Computed values

Compound; Space group; Functional; Magnetic anisotropy constant [MJ/m³]; Magnetic anisotropy energy [meV per magnetic atom]
MnGaGe; P4/nmm; r2SCAN+SOC; 0.18; 0.055